Computed values

crystal; system; functional; ionization potential [eV]
Hf3S5Te; two-dimensional crystal; DFT-PBE; 5.84
alpha-dirhodium trioxide(0001); 9.4 Å thick film; revPBE; 4.82